[r²SCAN+rVV10] non-polar orthorhombic (Pbcn) HfO2 with Al on 6.25% of the cation sites and compensating vacancies on 1.56% of the O sites, clamped to the polar phase's (111) plane at +2% biaxial strain, in its own lowest orientation, one quasi-random Hf30Al2O63 cell: average Bader charge of Al = 2.59 e, average Bader charge of Hf = 2.73 e, average Bader charge of O = -1.38 e